Simulation summary

When Cu₄SnSb (space group R3̄m) is calculated with HSE06 (remark: doubtful: the cells may differ in a second way, such as a distortion that only some of them made, so their differences needn't come from the stated change), the density of electronic states g(E) within roughly 0.2 eV on either side of the Fermi level is 0.239 states/eV per atom.

We ran SOGGA on Ba₃MgO (space group Pm3̄m) ((001) plane strained biaxially by +2%, remaining dimensions unchanged) and found that its density of electronic states g(E) within roughly 0.2 eV on either side of the Fermi level is 1.006 states/eV per atom, its E_strain is 4.216 meV per atom and its average in-plane normal stress (+ tensile, − compressive) is 1.103 GPa.

We ran PBEsol on VMo3N4 (space group P-6m2) (+3.6% shear strain between [0001] and [1-100]) and found that its density of electronic states g(E) within roughly 0.2 eV on either side of the Fermi level is 0.364 states/eV per atom, its E_strain is 9.687 meV per atom and its shear stress component is 9.161 GPa.

When WCrN (space group P4/nmm) is calculated with LDA, the density of electronic states g(E) within roughly 0.2 eV on either side of the Fermi level is 0.503 states/eV per atom.